DFT results

- gadolinium gallium oxide (Gd₃GaO) (space group Pm-3m, No. 221), uniaxially strained by -1.2% along [001]: r2SCAN (remark: not the ground state; without LO-TO splitting) highest optical phonon frequency at Γ 385 cm^-1
- Cd3ZnSeTe3 (space group Pmm2): PBEsol (remark: doubtful) orientationally averaged electronic relative permittivity ε_r,∞ 8.927, mean phonon thermal conductivity κ_ph at a temperature of 300 K 4.770 W/(m·K), orientation-averaged phonon thermal conductivity at 300 K for isotopically pure material 4.836 W/(m·K), n_avg (long-wavelength limit, mean over directions) 2.988
- potassium oxide (space group P4₂/mnm, No. 136): N12 elastic modulus C33 51.16 GPa, elastic modulus C44 11.15 GPa, VRH Poisson's ratio 0.348
- Ge5Si3 (space group Cm), -1% biaxial strain in the (010) plane: Tersoff (force field) average volume per atom 21.3 Å3/atom